ordered Na₀.₅Li₀.₅AlTe₂ (space group I4̄, no. 82), T = 300 K by r2SCAN+rVV10 -> a-axis lattice thermal conductivity 1.6 W/(m·K), lattice thermal conductivity κ_l in the b direction 1.6 W/(m·K), lattice thermal conductivity κ_l in the c direction 1.6 W/(m·K)
Y4GeTe4 (space group C2/m), at 300 K by r2SCAN+rVV10 -> a-axis lattice thermal conductivity 3.5 W/(m·K), lattice thermal conductivity κ_l in the b direction 6.3 W/(m·K), lattice thermal conductivity κ_l in the c direction 3.8 W/(m·K)